Simulation summary

We ran HSE06 on r2SCAN geometries on an O atom (bonded to 3 In and 1 Zn; 2.99 Å from the defect) at interstitial H (charge +1; as a hydroxyl; nearest metals In at 2.5 Å, In at 2.7 Å, In at 2.8 Å, Zn at 2.9 Å and Zn at 3.1 Å) in amorphous indium gallium zinc oxide with an atomic ratio of In:Ga:Zn = 2:1:3 (remark: such values missed their lab check; a learned potential made the glass) and found that its NQCC C_Q for ¹⁷O is 4.54 MHz. We ran r2SCAN with semicore states on an O atom (bonded to 1 In and 2 Ga at 1.83 to 2.11 Å) (the lower in coupling of 2 such) in amorphous In-Ga-O with In:Ga = 1:2 (defect-free, quenched sample 7) (remark: such values missed their lab check; a learned potential made the glass) and found that its NQCC C_Q for ¹⁷O is 4.77 MHz. We ran HSE06 on r2SCAN geometries on an O atom (neighbours Zn at 1.92 Å (which has 3 O), Zn at 1.94 Å (4 O), Zn at 2.00 Å (4 O), In at 2.10 Å (5 O); 3.43 Å from the defect) at interstitial H (charge -1; as H on metal; nearest metals Zn at 1.6 Å, Zn at 1.9 Å, In at 2.0 Å, Zn at 2.2 Å and In at 3.4 Å) in amorphous indium gallium zinc oxide with an atomic ratio of In:Ga:Zn = 5:1:6 (remark: such values missed their lab check; a learned potential made the glass; usually not the lowest form at this charge) and found that its NQCC C_Q for ¹⁷O is -2.61 MHz and its EFG asymmetry parameter η is 0.68. We ran HSE06 on r2SCAN geometries on an O atom (bonded to 3 In; to 4 In without the defect; 2.52 Å from the defect) at interstitial H (charge -1; as H on metal; nearest metals Ga at 1.6 Å, In at 2.5 Å, In at 2.8 Å, In at 3.0 Å and Ga at 3.2 Å) in amorphous In-Ga oxide (In:Ga = 2:1) (remark: such values missed their lab check; a learned potential made the glass; usually not the lowest form at this charge) and found that its NQCC C_Q for ¹⁷O is 2.94 MHz. When an O atom (bonded to 3 In and 1 Zn; 2.71 Å from the defect) at an O vacancy holding two H (charge +2; as one H on metal and a hydroxyl; the missing O was bonded to 3 In; nearest metals In at 1.9 Å, In at 2.3 Å, In at 2.7 Å, Zn at 3.3 Å and Zn at 3.4 Å) in amorphous In-Zn-O with In:Zn = 1:1 is calculated with DFT-r2SCAN (remark: such values missed their lab check; a learned potential made the glass; includes a lasting rearrangement of the glass), the NQCC C_Q for ¹⁷O is -2.19 MHz and the EFG asymmetry parameter η is 0.32. We ran DFT-r2SCAN on an O atom (bonded to 2 In and 2 Ga; 3.97 Å from the defect) at interstitial H (charge -1; as a hydroxyl; nearest metals In at 2.5 Å, In at 2.6 Å, Ga at 2.6 Å, In at 2.6 Å and In at 2.8 Å) in amorphous indium gallium zinc oxide with an atomic ratio of In:Ga:Zn = 3:2:1 (remark: such values missed their lab check; a learned potential made the glass; it may ionize in a larger cell; metals trap two of the electrons, and in HSE06 such forms are almost never as stable as charge +1) and found that its NQCC C_Q for ¹⁷O is 2.24 MHz and its EFG asymmetry parameter η is 0.66. We ran HSE06 on r2SCAN geometries on an O atom (bonded to 1 In, 2 Ga and 1 Zn; 3.50 Å from the defect) at an O vacancy holding one H (charge -1; as H on metal; the missing O was bonded to 2 In and 2 Ga; nearest metals In at 1.6 Å, In at 2.1 Å, Ga at 2.2 Å, Ga at 2.3 Å and Zn at 3.4 Å) in amorphous indium gallium zinc oxide with an atomic ratio of In:Ga:Zn = 2:3:1 (remark: such values missed their lab check; a learned potential made the glass; metals trap two of the electrons, and in HSE06 such forms are almost never as stable as charge +1; the sign means little, as η is near 1) and found that its NQCC C_Q for ¹⁷O is 2.18 MHz. We ran DFT-r2SCAN on an O atom (bonded to 1 In, 2 Ga and 1 Zn; 3.57 Å from the defect) at interstitial H (charge -1; as H on metal; nearest metals Ga at 1.6 Å, Ga at 2.7 Å, Ga at 2.9 Å, Zn at 3.2 Å and Zn at 3.4 Å) in amorphous indium gallium zinc oxide with an atomic ratio of In:Ga:Zn = 1:2:1 (remark: such values missed their lab check; a learned potential made the glass; usually not the lowest form at this charge) and found that its NQCC C_Q for ¹⁷O is -1.21 MHz and its EFG asymmetry parameter η is 0.22. We ran r2SCAN with semicore states on an O atom (bonded to 1 In and 3 Zn at 1.98 to 2.14 Å) in amorphous indium gallium zinc oxide with an atomic ratio of In:Ga:Zn = 1:3:6 (defect-free, quenched sample 5) (remark: such values missed their lab check; a learned potential made the glass) and found that its NQCC C_Q for ¹⁷O is -3.53 MHz. We ran LAK on r2SCAN geometries on an O atom (bonded to 2 In and 1 Ga; 2.95 Å from the defect) at an O vacancy (charge 0; the missing O was bonded to 3 In and 1 Ga; nearest metals In at 1.7 Å, Ga at 1.8 Å, In at 2.2 Å, In at 2.6 Å and Ga at 3.0 Å) in amorphous In-Ga-O with In:Ga = 1:1 (remark: such values missed their lab check; a learned potential made the glass) and found that its NQCC C_Q for ¹⁷O is 3.85 MHz. When an O atom (bonded to 3 Ga; 2.76 Å from the defect) at an O vacancy (charge 0; the missing O was bonded to 4 Ga; nearest metals Ga at 1.5 Å, Ga at 2.0 Å, Ga at 2.3 Å, Ga at 2.4 Å and Ga at 3.3 Å) in amorphous In-Ga-O with In:Ga = 1:5 is calculated with HSE06 on r2SCAN geometries (remark: such values missed their lab check; a learned potential made the glass; the sign means little, as η is near 1), the NQCC C_Q for ¹⁷O is 4.64 MHz. When an O atom (bonded to 2 In and 1 Ga; 3.42 Å from the defect) at an O vacancy (charge +2; the missing O was bonded to 3 In and 1 Ga; nearest metals In at 2.0 Å, In at 2.2 Å, Ga at 2.4 Å, In at 2.8 Å and Zn at 3.6 Å) in low-density amorphous structure of InGaZnO$_4$ at 4.75 grams per cubic centimetre is calculated with DFT-r2SCAN (remark: such values missed their lab check; a learned potential made the glass; includes a lasting rearrangement of the glass), the NQCC C_Q for ¹⁷O is 5.03 MHz and the EFG asymmetry parameter η is 0.79. We ran HSE06 on r2SCAN geometries on an O atom (bonded to 1 Ga and 2 Zn; 3.05 Å from the defect) at an O vacancy (charge 0; the missing O was bonded to 2 Ga and 1 Zn; nearest metals Ga at 1.5 Å, Ga at 1.6 Å, Zn at 3.3 Å, Ga at 3.3 Å and Ga at 3.5 Å) in amorphous Ga-Zn-O with Ga:Zn = 2:1 (remark: such values missed their lab check; a learned potential made the glass) and found that its NQCC C_Q for ¹⁷O is 4.14 MHz. We ran HSE06 on r2SCAN geometries on an O atom (bonded to 2 Ga and 1 Zn; 3.28 Å from the defect) at an O vacancy with one H 2.6 Å away (charge -1; as H on metal; the missing O was bonded to 1 Ga and 3 Zn; the metals nearest to the vacant site are Ga at 1.5 Å, Zn at 1.7 Å, Zn at 1.8 Å, Zn at 3.0 Å and Ga at 3.3 Å) in amorphous indium gallium zinc oxide with an atomic ratio of In:Ga:Zn = 1:3:2 (remark: such values missed their lab check; a learned potential made the glass; metals trap two of the electrons, and in HSE06 such forms are almost never as stable as charge +1) and found that its NQCC C_Q for ¹⁷O is 6.01 MHz. We ran LAK on r2SCAN geometries on an O atom (bonded to 2 In and 1 Ga; to 2 In and 2 Ga without the defect; 2.33 Å from the defect) at an O vacancy (charge +2; the missing O was bonded to 1 In, 2 Ga and 1 Zn; nearest metals Ga at 1.9 Å, Zn at 2.2 Å, In at 2.3 Å, Ga at 2.4 Å and Ga at 3.5 Å) in amorphous indium gallium zinc oxide with an atomic ratio of In:Ga:Zn = 1:4:1 (remark: such values missed their lab check; a learned potential made the glass; includes a lasting rearrangement of the glass) and found that its NQCC C_Q for ¹⁷O is 2.98 MHz. When an O atom (bonded to 2 In and 1 Ga; 3.21 Å from the defect) at an O vacancy holding one H (charge -1; as H on metal; the missing O was bonded to 2 In and 1 Ga; nearest metals In at 1.8 Å, In at 1.8 Å, Ga at 2.1 Å, In at 3.1 Å and Ga at 3.2 Å) in amorphous indium gallium zinc oxide with an atomic ratio of In:Ga:Zn = 4:2:3 is calculated with DFT-r2SCAN (remark: such values missed their lab check; a learned potential made the glass; it may ionize in a larger cell; metals trap two of the electrons, and in HSE06 such forms are almost never as stable as charge +1), the NQCC C_Q for ¹⁷O is 1.84 MHz and the EFG asymmetry parameter η is 0.68. We ran r2SCAN with semicore states on an O atom (bonded to 4 In at 2.07 to 2.36 Å) in amorphous indium gallium zinc oxide with an atomic ratio of In:Ga:Zn = 4:1:1 (defect-free, quenched sample 5) (remark: such values missed their lab check; a learned potential made the glass) and found that its NQCC C_Q for ¹⁷O is 2.82 MHz. We ran LAK on r2SCAN geometries on an O atom (bonded to 4 In; 2.46 Å from the defect) at an O vacancy (charge +2; the missing O was bonded to 3 In; nearest metals In at 1.8 Å, In at 2.4 Å, In at 2.5 Å, In at 3.2 Å and In at 3.3 Å) in amorphous indium gallium zinc oxide with an atomic ratio of In:Ga:Zn = 10:1:1 (remark: such values missed their lab check; a learned potential made the glass; the sign means little, as η is near 1) and found that its NQCC C_Q for ¹⁷O is 1.73 MHz. We ran HSE06 on r2SCAN geometries on an O atom (bonded to 1 In, 1 Ga and 1 Zn; 3.87 Å from the defect) at interstitial H (charge +1; as a hydroxyl; nearest metals Zn at 2.5 Å, In at 2.5 Å, Ga at 2.7 Å, In at 2.7 Å and In at 2.9 Å) in amorphous indium gallium zinc oxide with an atomic ratio of In:Ga:Zn = 2:1:1 (remark: such values missed their lab check; a learned potential made the glass; includes a lasting rearrangement of the glass) and found that its NQCC C_Q for ¹⁷O is 4.69 MHz. When an O atom (bonded to 3 Ga at 1.89 to 1.95 Å) in amorphous Ga2O3 (defect-free, quenched sample 8) is calculated with r2SCAN with semicore states (remark: such values missed their lab check; a learned potential made the glass), the NQCC C_Q for ¹⁷O is 5.87 MHz. When an O atom (bonded to 3 Ga; 3.75 Å from the defect) at interstitial H (charge -1; as H on metal; nearest metals Zn at 1.7 Å, Ga at 1.7 Å, Zn at 2.8 Å, Ga at 3.1 Å and Ga at 3.1 Å) in amorphous Ga-Zn-O with Ga:Zn = 5:1 is calculated with HSE06 on r2SCAN geometries (remark: such values missed their lab check; a learned potential made the glass; usually not the lowest form at this charge; the sign means little, as η is near 1), the NQCC C_Q for ¹⁷O is 5.57 MHz. When an O atom (bonded to 3 In and 1 Zn at 2.18 to 2.28 Å) in amorphous In-Zn-O with In:Zn = 2:1 (defect-free, quenched sample 5) is calculated with r2SCAN with semicore states (remark: such values missed their lab check; a learned potential made the glass), the NQCC C_Q for ¹⁷O is 2.77 MHz. We ran r2SCAN with semicore states on an O atom (bonded to 2 Ga and 1 Zn at 1.82 to 1.95 Å) in amorphous Ga-Zn oxide (Ga:Zn = 1:2) (defect-free, quenched sample 6) (remark: such values missed their lab check; a learned potential made the glass) and found that its NQCC C_Q for ¹⁷O is 4.89 MHz. We ran HSE06 on r2SCAN geometries on an O atom (bonded to 3 In; 2.86 Å from the defect) at interstitial H (charge -1; as H on metal; nearest metals Ga at 1.8 Å, In at 1.9 Å, Zn at 3.0 Å, In at 3.4 Å and In at 3.4 Å) in amorphous indium gallium zinc oxide with an atomic ratio of In:Ga:Zn = 3:1:1 (remark: such values missed their lab check; a learned potential made the glass; usually not the lowest form at this charge) and found that its NQCC C_Q for ¹⁷O is 5.22 MHz. When an O atom (bonded to 3 In and 1 Ga; 3.71 Å from the defect) at interstitial H (charge -1; as a hydroxyl; nearest metals In at 2.5 Å, In at 2.5 Å, In at 2.6 Å, In at 2.8 Å and In at 3.2 Å) in amorphous In-Ga-O with In:Ga = 3:1 is calculated with DFT-r2SCAN (remark: such values missed their lab check; a learned potential made the glass; metals trap two of the electrons, and in HSE06 such forms are almost never as stable as charge +1; includes a lasting rearrangement of the glass), the NQCC C_Q for ¹⁷O is 3.57 MHz and the EFG asymmetry parameter η is 0.63. We ran LAK on r2SCAN geometries on an O atom (bonded to 1 Ga and 3 Zn at 1.84 to 2.28 Å) in amorphous Ga-Zn-O with Ga:Zn = 1:1 (defect-free, quenched sample 4) (remark: such values missed their lab check; a learned potential made the glass) and found that its NQCC C_Q for ¹⁷O is -3.15 MHz. We ran LAK on r2SCAN geometries on an O atom (bonded to 1 In, 1 Ga and 1 Zn; to 1 In, 1 Ga and 2 Zn without the defect; 2.60 Å from the defect) at an O vacancy (charge 0; the missing O was bonded to 3 In; nearest metals In at 1.9 Å, In at 1.9 Å, In at 2.3 Å, Zn at 3.5 Å and Zn at 3.5 Å) in amorphous indium gallium zinc oxide with an atomic ratio of In:Ga:Zn = 3:1:2 (remark: such values missed their lab check; a learned potential made the glass) and found that its NQCC C_Q for ¹⁷O is 4.79 MHz. When an O atom (bonded to 1 Ga and 3 Zn; 3.86 Å from the defect) at interstitial H (charge -1; as a hydroxyl; nearest metals Zn at 2.3 Å, Zn at 2.3 Å, Zn at 2.4 Å, Zn at 2.4 Å and Zn at 2.5 Å) in amorphous Ga-Zn-O with Ga:Zn = 1:5 is calculated with LAK on r2SCAN geometries (remark: such values missed their lab check; a learned potential made the glass; it may ionize in a larger cell; metals trap two of the electrons, and in HSE06 such forms are almost never as stable as charge +1; includes a lasting rearrangement of the glass), the NQCC C_Q for ¹⁷O is -2.74 MHz. We ran DFT-r2SCAN on an O atom (bonded to 1 In and 2 Zn; to 2 In and 2 Zn without the defect; 1.89 Å from the defect) at interstitial H (charge +1; as a hydroxyl; nearest metals Zn at 2.4 Å, Zn at 2.5 Å, Zn at 2.6 Å, In at 2.7 Å and Zn at 3.0 Å) in amorphous In-Zn-O with In:Zn = 1:2 (remark: such values missed their lab check; a learned potential made the glass) and found that its NQCC C_Q for ¹⁷O is 4.65 MHz and its EFG asymmetry parameter η is 0.67. We ran HSE06 on r2SCAN geometries on an O atom (neighbours Zn at 1.94 Å (which has 4 O), Zn at 1.99 Å (4 O), Zn at 2.06 Å (4 O), Zn at 2.07 Å (4 O); 3.94 Å from the defect) at an O vacancy (charge 0; the missing O was bonded to 4 Zn; nearest metals Zn at 1.2 Å, Zn at 1.5 Å, Zn at 2.6 Å, Zn at 3.0 Å and Zn at 3.0 Å) in amorphous In-Zn-O with In:Zn = 1:3 (remark: such values missed their lab check; a learned potential made the glass; it may ionize in a larger cell; includes a lasting rearrangement of the glass) and found that its NQCC C_Q for ¹⁷O is 2.98 MHz and its EFG asymmetry parameter η is 0.68.